| Compound | Symmetry | Case | Theory | Surface energy [J/m2] |
|---|---|---|---|---|
| intermetallic Yb2OsIr (111) surface | Fm-3m, no. 225 | - | r²SCAN+rVV10 | 2.23 |
| AcPd2Si2 | I4/mmm | (112) surface | r²SCAN | 1.08 |
| Cs2Cd2O3 | C2/m | (001) surface | r²SCAN+rVV10 | 0.30 |
| Sc3AgO | Pm-3m | (111) surface | r²SCAN | 1.56 |
| ThSiTe (010) surface | Imm2, no. 44 | - | r²SCAN+rVV10 | 0.41 |
| ZrOS | P213 | (110) surface | r²SCAN | 0.95 |
| SrAg2Ge2 | I4/mmm | (101) surface | GGA-PBE | 0.81 |
| Li2CeAs2 (lithium cerium arsenide) | P-3m1, no. 164 | (0001) facet | r²SCAN+rVV10 | 0.46 |
| RuB2S3 | P6322 | (11-21) surface | r²SCAN | 0.85 |
| LiNb2Se4 | P-3m1 | (0001) surface | r²SCAN | 0.05 |
| intermetallic WBe12 (001) surface | I4/mmm, no. 139 | - | r²SCAN | 2.66 |
| ThCaAsI3 (101) surface | P21/m, no. 11 | - | r²SCAN+rVV10 | 0.24 |